{"formula": "dissociation of Al(CH3CH(CH2)CH3)F2* into AlF2* and CH3CH(CH2)CH3* on Al-terminated RuAl(100)", "xc": "harmonic transition-state theory on optB88-vdW//rev-vdW-DF2", "remark": "the same calculation in rev-vdW-DF2 missed its lab check on barriers", "log10 of the forward rate constant in s⁻¹ at 200 °C": 1.9, "log10 of the forward rate constant in s⁻¹ at 300 °C": 3.9, "log10 of the forward rate constant in s⁻¹ at 400 °C": 5.3, "log10 of the reverse reaction rate per site in s⁻¹ at unit coverages and 300 °C": 9.3, "log10 of the reactive uptake coefficient per gas-surface collision at T = 300 °C": 0.0}
{"formula": "reaction Zn(C2H5)(hfac)* → Zn(hfac)* + C2H5* on Ir(111)", "case": "hfac: hexafluoroacetylacetonate", "xc": "harmonic transition-state theory on RPBE//rev-vdW-DF2", "remark": "the reactant is unbound in this method, so this means little", "log10 of the forward rate constant in s⁻¹ at 200 °C": 11.3, "log10 of the forward rate constant in s⁻¹ at 300 °C": 11.5, "log10 of the forward rate constant in s⁻¹ at 400 °C": 11.7}